Relaxed structures from a DFT study of interstitial As at the perfect screw dislocation in Si (Fd-3m)

They can include metastable forms and reference structures, such as a clean host or a free molecule. Learned potentials proposed many of the starting structures, and made any amorphous part.

The defect in the dipole's cell (AsSi576, net moment 0.2 μB), relaxed in r2SCAN:
577
Lattice="20.3435 -18.8596 1.9249 19.8426 18.8596 -1.9245 0 0 15.3992" pbc="T T T"
Si 28.891 9.812 -0.951
Si 13.282 8.969 -0.689
Si 26.657 9.07 -0.725
Si 13.277 6.613 -0.623
Si 15.502 9.776 -0.55
Si 24.412 13.011 -0.573
Si 17.762 5.876 -0.459
Si 24.438 5.926 -0.527
Si 19.973 9.04 -0.492
Si 22.195 9.845 -0.533
Si 15.5 12.136 -0.519
Si 22.19 12.204 -0.482
Si 19.98 6.682 -0.448
Si 17.719 12.936 -0.443
Si 17.789 3.521 -0.317
Si 17.697 15.292 -0.31
Si 19.909 16.106 -0.289
Si 15.731 0.361 -0.024
Si 39.051 0.384 0.017
Si 19.849 18.459 -0.04
Si 13.567 -0.454 0.051
Si 5.599 0.444 0.085
Si 24.656 -3.494 0.391
Si 13.502 -2.813 0.364
Si 5.487 2.789 0.363
Si 34.5 3.448 0.386
Si 26.879 -2.69 0.534
Si 32.273 2.623 0.52
Si 11.317 -3.703 0.647
Si 7.717 3.514 0.612
Si 11.306 -6.023 0.723
Si 7.711 5.889 0.707
Si 29.149 -6.654 0.848
Si 29.145 -9.02 0.923
Si 30.017 6.656 0.85
Si 30.019 9.018 0.924
Si 9.054 -6.688 1.047
Si 9.927 9.023 0.971
Si 9.925 6.658 1.052
Si 31.362 -5.871 1.174
Si 27.777 3.616 1.236
Si 27.775 5.955 1.172
Si 12.16 9.774 1.189
Si 25.544 9.854 1.241
Si 31.321 -3.487 1.277
Si 14.409 5.842 1.344
Si 25.544 12.217 1.303
Si 6.764 -2.663 1.381
Si 12.202 2.678 1.352
Si 16.63 6.645 1.44
Si 23.323 6.706 1.408
Si 16.625 9.003 1.388
Si 23.317 9.065 1.375
Si 18.846 9.806 1.432
Si 14.376 12.925 1.392
Si 4.546 -3.485 1.502
Si 33.562 -2.787 1.531
Si 25.576 2.787 1.531
Si 14.423 3.484 1.494
Si 21.103 5.904 1.484
Si 18.839 12.163 1.474
Si 21.056 12.969 1.464
Si 10.284 -0.55 1.607
As 29.915 -0.205 1.554
Si 18.914 2.735 1.64
Si 21.126 3.546 1.617
Si 21.03 15.324 1.605
Si 33.433 -0.442 1.818
Si 23.388 -0.374 1.921
Si 35.675 0.347 1.928
Si 2.196 0.419 1.909
Si 12.402 0.353 1.886
Si 18.981 0.384 1.909
Si 25.575 0.434 1.856
Si 16.777 -0.434 1.958
Si 6.68 -0.338 2.03
Si 19.156 -16.122 2.187
Si 21.367 -15.305 2.206
Si 21.288 -3.535 2.212
Si 16.83 -2.787 2.19
Si 21.349 -12.948 2.338
Si 19.091 -6.7 2.343
Si 14.618 -3.592 2.294
Si 23.503 -2.721 2.258
Si 35.644 2.694 2.264
Si 4.361 3.578 2.288
Si 16.873 -12.229 2.378
Si 23.568 -12.142 2.413
Si 16.873 -9.868 2.429
Si 23.571 -9.782 2.445
Si 19.095 -9.059 2.386
Si 14.63 -5.948 2.425
Si 21.311 -5.892 2.354
Si 14.649 -13.042 2.468
Si 25.804 -6.61 2.517
Si 10.153 -2.774 2.515
Si 12.412 -9.098 2.627
Si 25.791 -8.969 2.582
Si 12.415 -6.748 2.634
Si 28.054 -3.45 2.581
Si 31.154 3.467 2.566
Si 28.039 -5.828 2.714
Si 8.813 2.87 2.657
Si 31.147 5.834 2.706
Si 8.712 0.563 2.935
Si 28.893 9.822 2.903
Si 7.934 -5.868 3.038
Si 11.058 5.851 3.043
Si 32.503 -6.732 3.098
Si 28.907 2.893 3.144
Si 26.663 6.707 3.147
Si 26.662 9.067 3.138
Si 7.946 -3.498 3.158
Si 30.225 -2.622 3.205
Si 11.059 3.484 3.185
Si 13.283 6.632 3.227
Si 13.28 8.993 3.156
Si 24.439 5.928 3.328
Si 15.503 9.783 3.296
Si 22.191 9.839 3.313
Si 15.498 12.141 3.324
Si 24.407 13.002 3.265
Si 34.702 -3.576 3.446
Si 28.776 0.611 3.415
Si 17.755 5.869 3.387
Si 19.974 6.677 3.398
Si 19.969 9.034 3.355
Si 22.186 12.197 3.363
Si 17.718 12.941 3.405
Si 3.396 -2.716 3.482
Si 15.562 2.696 3.475
Si 17.777 3.511 3.527
Si 24.457 3.571 3.456
Si 17.698 15.297 3.538
Si 36.919 -2.783 3.554
Si 22.245 2.767 3.562
Si 19.908 16.109 3.562
Si 3.246 -0.375 3.821
Si 26.695 -0.356 3.83
Si 36.875 -0.429 3.792
Si 15.601 0.354 3.833
Si 22.298 0.415 3.824
Si 39.082 0.384 3.841
Si 19.846 18.46 3.829
Si 13.377 -0.461 3.933
Si 20.106 -0.403 3.854
Si 32.447 0.35 3.9
Si 5.409 0.439 3.899
Si 22.495 -16.09 4.105
Si 18.02 -15.35 4.142
Si 17.952 -3.571 4.129
Si 20.163 -2.755 4.106
Si 13.488 -2.806 4.212
Si 5.474 2.798 4.213
Si 18.004 -12.992 4.282
Si 24.69 -12.927 4.339
Si 20.224 -12.182 4.272
Si 20.221 -9.824 4.313
Si 15.755 -6.73 4.336
Si 22.44 -6.659 4.304
Si 17.973 -5.927 4.261
Si 24.638 -3.49 4.251
Si 34.516 3.48 4.254
Si 13.534 -12.252 4.441
Si 15.755 -9.089 4.369
Si 22.443 -9.018 4.355
Si 24.661 -5.852 4.402
Si 26.859 -2.684 4.384
Si 32.295 2.673 4.403
Si 26.912 -12.143 4.51
Si 13.537 -9.897 4.505
Si 26.916 -9.787 4.521
Si 11.257 -3.529 4.461
Si 7.658 3.687 4.497
Si 11.265 -5.905 4.558
Si 30.387 -0.535 4.551
Si 7.671 6.006 4.571
Si 29.158 -6.676 4.692
Si 30.014 6.65 4.698
Si 29.145 -9.035 4.769
Si 9.933 9.026 4.822
Si 30.018 9.013 4.77
Si 9.049 -6.672 4.904
Si 9.923 6.668 4.897
Si 31.406 -5.995 5.012
Si 31.404 -3.668 5.054
Si 27.783 3.566 5.15
Si 27.783 5.925 5.055
Si 12.166 9.767 5.059
Si 25.531 9.87 5.084
Si 6.772 -2.695 5.201
Si 12.21 2.648 5.228
Si 14.407 5.83 5.191
Si 16.624 9.001 5.235
Si 23.311 9.067 5.224
Si 25.53 12.226 5.152
Si 14.388 12.913 5.25
Si 4.55 -3.5 5.339
Si 14.429 3.468 5.346
Si 21.095 5.907 5.331
Si 16.628 6.641 5.289
Si 23.313 6.709 5.256
Si 18.847 9.806 5.279
Si 18.842 12.165 5.32
Si 21.062 12.973 5.312
Si 33.594 -2.805 5.387
Si 25.566 2.791 5.395
Si 8.689 0.533 5.455
Si 18.905 2.736 5.485
Si 21.116 3.551 5.464
Si 21.04 15.331 5.452
Si 6.571 -0.37 5.734
Si 33.667 -0.444 5.71
Si 18.969 0.383 5.73
Si 25.606 0.443 5.722
Si 16.779 -0.436 5.758
Si 23.406 -0.372 5.788
Si 2.205 0.417 5.805
Si 35.835 0.36 5.78
Si 12.295 0.323 5.878
Si 19.162 -16.125 6.028
Si 16.823 -2.787 6.029
Si 21.374 -15.314 6.05
Si 14.613 -3.596 6.138
Si 21.284 -3.532 6.068
Si 23.496 -2.718 6.119
Si 35.677 2.701 6.111
Si 4.358 3.575 6.143
Si 21.353 -12.957 6.185
Si 16.88 -12.216 6.231
Si 19.098 -9.053 6.239
Si 19.092 -6.696 6.197
Si 21.31 -5.889 6.206
Si 14.66 -13.022 6.33
Si 23.572 -12.154 6.262
Si 16.877 -9.858 6.281
Si 23.567 -9.797 6.293
Si 14.63 -5.952 6.265
Si 12.406 -9.093 6.449
Si 25.794 -9.015 6.426
Si 12.407 -6.735 6.436
Si 25.792 -6.653 6.362
Si 28.022 -3.513 6.42
Si 8.821 2.756 6.365
Si 31.124 3.467 6.439
Si 10.162 -2.884 6.507
Si 28.02 -5.876 6.553
Si 31.133 5.84 6.561
Si 28.889 9.818 6.748
Si 10.263 -0.578 6.784
Si 7.917 -5.864 6.895
Si 30.439 -0.638 6.925
Si 11.042 5.845 6.887
Si 32.515 -6.744 6.983
Si 7.914 -3.498 7.035
Si 30.283 -2.953 6.966
Si 11.028 3.477 7.008
Si 26.64 6.751 6.973
Si 13.287 8.96 7.007
Si 26.649 9.094 6.975
Si 28.909 2.752 7.059
Si 13.279 6.606 7.074
Si 15.505 9.77 7.148
Si 24.41 13.014 7.122
Si 17.759 5.877 7.238
Si 24.43 5.935 7.176
Si 19.976 6.685 7.249
Si 19.97 9.042 7.206
Si 22.192 9.848 7.163
Si 15.506 12.128 7.179
Si 22.187 12.207 7.216
Si 34.723 -3.591 7.299
Si 3.413 -2.716 7.325
Si 15.576 2.705 7.333
Si 24.439 3.578 7.309
Si 17.724 12.933 7.257
Si 36.932 -2.787 7.412
Si 22.228 2.771 7.41
Si 17.785 3.522 7.38
Si 17.706 15.288 7.392
Si 19.915 16.105 7.412
Si 32.474 0.316 7.646
Si 13.565 -0.453 7.748
Si 3.374 -0.373 7.683
Si 20.057 -0.403 7.698
Si 26.651 -0.381 7.719
Si 36.908 -0.436 7.678
Si 15.728 0.362 7.67
Si 22.253 0.417 7.659
Si 39.086 0.387 7.707
Si 19.858 18.457 7.664
Si 5.598 0.442 7.783
Si 22.491 -16.089 7.963
Si 18.043 -15.34 7.989
Si 17.939 -3.566 7.977
Si 20.149 -2.754 7.956
Si 28.76 0.543 8.015
Si 18.015 -12.986 8.129
Si 20.232 -12.18 8.118
Si 17.963 -5.924 8.111
Si 24.64 -3.506 8.097
Si 13.501 -2.812 8.062
Si 5.486 2.787 8.061
Si 34.531 3.469 8.095
Si 24.69 -12.929 8.198
Si 20.224 -9.824 8.161
Si 15.75 -9.086 8.221
Si 22.444 -9.02 8.203
Si 15.744 -6.728 8.188
Si 22.438 -6.663 8.152
Si 24.66 -5.865 8.246
Si 26.861 -2.705 8.24
Si 32.312 2.649 8.225
Si 13.523 -12.237 8.293
Si 11.317 -3.702 8.346
Si 7.717 3.51 8.311
Si 26.905 -12.13 8.408
Si 13.522 -9.872 8.353
Si 26.91 -9.781 8.4
Si 11.306 -6.021 8.421
Si 7.71 5.883 8.407
Si 29.154 -6.682 8.544
Si 30.014 6.669 8.548
Si 29.147 -9.042 8.622
Si 30.02 9.028 8.623
Si 9.053 -6.683 8.746
Si 9.928 9.01 8.675
Si 9.925 6.649 8.754
Si 31.391 -5.972 8.882
Si 27.755 3.684 8.932
Si 27.76 6.007 8.868
Si 12.169 9.737 8.899
Si 25.535 9.872 8.94
Si 31.399 -3.627 8.957
Si 14.408 5.843 9.047
Si 25.539 12.231 9.002
Si 6.762 -2.663 9.08
Si 12.201 2.678 9.053
Si 16.63 6.644 9.141
Si 23.312 6.717 9.106
Si 16.625 9.001 9.09
Si 23.312 9.074 9.074
Si 18.845 9.806 9.133
Si 14.388 12.902 9.097
Si 4.543 -3.482 9.2
Si 33.606 -2.818 9.231
Si 25.567 2.794 9.231
Si 14.422 3.485 9.195
Si 21.095 5.91 9.183
Si 18.838 12.163 9.177
Si 21.056 12.969 9.166
Si 10.284 -0.549 9.306
Si 18.904 2.738 9.34
Si 21.113 3.553 9.318
Si 21.029 15.323 9.31
Si 33.585 -0.466 9.537
Si 23.332 -0.379 9.624
Si 2.202 0.417 9.611
Si 12.403 0.354 9.585
Si 18.96 0.386 9.61
Si 25.502 0.433 9.559
Si 35.777 0.355 9.618
Si 16.762 -0.433 9.658
Si 6.676 -0.338 9.731
Si 19.166 -16.121 9.883
Si 21.374 -15.304 9.905
Si 21.278 -3.538 9.912
Si 16.826 -2.786 9.89
Si 21.351 -12.949 10.037
Si 19.09 -6.7 10.043
Si 14.615 -3.591 9.993
Si 23.488 -2.722 9.959
Si 35.672 2.7 9.966
Si 4.362 3.576 9.988
Si 16.884 -12.221 10.078
Si 23.568 -12.146 10.112
Si 16.876 -9.862 10.128
Si 23.568 -9.788 10.144
Si 19.098 -9.057 10.086
Si 14.629 -5.946 10.124
Si 21.308 -5.893 10.054
Si 14.661 -13.027 10.17
Si 25.793 -6.628 10.215
Si 10.154 -2.772 10.214
Si 12.413 -9.093 10.326
Si 25.787 -8.983 10.281
Si 12.415 -6.744 10.333
Si 28.042 -3.499 10.275
Si 31.162 3.488 10.26
Si 28.03 -5.866 10.404
Si 8.812 2.868 10.359
Si 31.153 5.852 10.4
Si 28.784 0.58 10.485
Si 8.71 0.563 10.635
Si 28.892 9.831 10.601
Si 7.933 -5.863 10.738
Si 11.058 5.849 10.748
Si 32.524 -6.78 10.817
Si 30.282 -2.843 10.845
Si 28.912 2.884 10.777
Si 26.647 6.743 10.838
Si 26.654 9.093 10.835
Si 7.945 -3.495 10.857
Si 11.059 3.482 10.887
Si 13.284 6.627 10.936
Si 13.282 8.986 10.873
Si 24.431 5.94 11.023
Si 15.505 9.777 11.002
Si 22.189 9.841 11.016
Si 15.5 12.134 11.036
Si 24.407 13.003 10.97
Si 24.444 3.584 11.148
Si 17.753 5.87 11.09
Si 19.972 6.679 11.101
Si 19.968 9.036 11.057
Si 22.186 12.199 11.066
Si 17.718 12.939 11.111
Si 34.717 -3.603 11.156
Si 3.395 -2.717 11.185
Si 15.56 2.698 11.178
Si 17.775 3.513 11.231
Si 17.692 15.296 11.25
Si 36.928 -2.79 11.258
Si 22.235 2.772 11.257
Si 19.904 16.108 11.269
Si 26.77 -0.331 11.437
Si 3.244 -0.376 11.527
Si 36.896 -0.436 11.512
Si 15.598 0.355 11.538
Si 22.261 0.419 11.521
Si 32.569 0.354 11.527
Si 39.096 0.382 11.55
Si 19.839 18.458 11.545
Si 30.461 -0.602 11.575
Si 13.375 -0.459 11.635
Si 20.08 -0.403 11.553
Si 5.407 0.438 11.603
Si 22.497 -16.092 11.806
Si 18.041 -15.344 11.842
Si 17.949 -3.57 11.829
Si 20.158 -2.755 11.807
Si 24.646 -3.479 11.94
Si 13.488 -2.804 11.913
Si 5.473 2.797 11.914
Si 18.013 -12.987 11.982
Si 24.689 -12.929 12.04
Si 20.231 -12.178 11.972
Si 20.224 -9.82 12.013
Si 15.755 -6.727 12.036
Si 22.443 -6.653 12.002
Si 17.973 -5.926 11.962
Si 34.532 3.482 11.951
Si 13.542 -12.242 12.139
Si 15.758 -9.085 12.069
Si 22.446 -9.014 12.055
Si 24.666 -5.844 12.098
Si 26.869 -2.66 12.062
Si 32.314 2.673 12.081
Si 26.91 -12.148 12.211
Si 13.54 -9.889 12.205
Si 26.912 -9.793 12.223
Si 11.257 -3.526 12.161
Si 7.657 3.688 12.199
Si 11.266 -5.901 12.258
Si 7.67 6.007 12.273
Si 29.149 -6.685 12.395
Si 30.019 6.659 12.389
Si 29.141 -9.043 12.468
Si 9.929 9.031 12.526
Si 30.019 9.02 12.466
Si 9.049 -6.666 12.603
Si 9.921 6.672 12.599
Si 31.404 -6.028 12.711
Si 27.784 5.934 12.711
Si 31.407 -3.71 12.776
Si 27.782 3.583 12.774
Si 12.159 9.779 12.768
Si 25.532 9.869 12.793
Si 6.772 -2.694 12.902
Si 12.211 2.647 12.931
Si 14.408 5.828 12.898
Si 16.626 9 12.941
Si 23.312 9.067 12.925
Si 25.531 12.225 12.858
Si 4.551 -3.499 13.043
Si 21.096 5.907 13.033
Si 16.629 6.64 12.994
Si 23.315 6.709 12.958
Si 18.847 9.806 12.983
Si 18.843 12.164 13.025
Si 14.379 12.918 12.952
Si 21.062 12.973 13.015
Si 33.59 -2.812 13.074
Si 25.57 2.797 13.068
Si 14.43 3.466 13.052
Si 8.69 0.533 13.156
Si 18.906 2.737 13.187
Si 21.117 3.552 13.166
Si 21.039 15.33 13.155
Si 25.625 0.449 13.347
Si 33.63 -0.457 13.432
Si 6.572 -0.37 13.436
Si 23.419 -0.368 13.443
Si 18.969 0.384 13.439
Si 16.779 -0.435 13.463
Si 35.808 0.348 13.48
Si 2.2 0.416 13.514
Si 12.296 0.322 13.582
Si 19.169 -16.126 13.733
Si 16.825 -2.786 13.731
Si 21.378 -15.313 13.753
Si 14.614 -3.594 13.839
Si 21.292 -3.527 13.763
Si 23.505 -2.71 13.81
Si 35.673 2.69 13.813
Si 4.358 3.577 13.845
Si 21.355 -12.956 13.887
Si 16.886 -12.214 13.93
Si 19.101 -9.051 13.939
Si 19.096 -6.693 13.896
Si 21.315 -5.885 13.905
Si 30.349 -0.593 13.95
Si 14.666 -13.019 14.027
Si 23.573 -12.152 13.963
Si 16.88 -9.855 13.981
Si 23.569 -9.795 13.994
Si 14.631 -5.949 13.965
Si 12.408 -9.089 14.148
Si 25.794 -9.01 14.125
Si 12.408 -6.731 14.135
Si 25.792 -6.647 14.06
Si 28.014 -3.495 14.097
Si 8.821 2.757 14.065
Si 31.143 3.485 14.118
Si 10.163 -2.884 14.208
Si 28.016 -5.861 14.25
Si 31.14 5.852 14.252
Si 10.263 -0.578 14.486
Si 7.917 -5.863 14.597
Si 30.244 -2.837 14.59
Si 11.041 5.848 14.588
Si 32.501 -6.725 14.703
Si 7.915 -3.498 14.736
Si 28.907 2.83 14.666
Si 11.028 3.479 14.708
Si 26.657 6.718 14.671
Si 34.693 -3.587 15.009
Si 3.414 -2.716 15.028
Si 15.58 2.702 15.035
Si 24.456 3.57 15.001
Si 36.907 -2.783 15.117
Si 28.733 0.539 15.094
Si 22.242 2.767 15.105
Si 32.251 0.295 15.288
Si 22.295 0.415 15.349
Si 3.375 -0.373 15.386
Si 20.086 -0.401 15.396
Si 26.645 -0.381 15.351
Si 36.858 -0.433 15.397
Si 22.49 -16.089 15.668
Si 18.038 -15.345 15.689
Si 17.946 -3.564 15.676
Si 20.159 -2.753 15.654
Si 18.012 -12.989 15.83
Si 20.23 -12.18 15.818
Si 17.967 -5.921 15.811
Si 24.691 -12.925 15.9
Si 20.225 -9.823 15.861
Si 15.753 -9.083 15.92
Si 22.446 -9.016 15.903
Si 15.748 -6.725 15.888
Si 22.444 -6.658 15.852
Si 24.666 -5.854 15.945
Si 13.529 -12.231 15.989
Si 26.906 -12.122 16.109
Si 13.525 -9.867 16.052
Si 26.912 -9.771 16.1
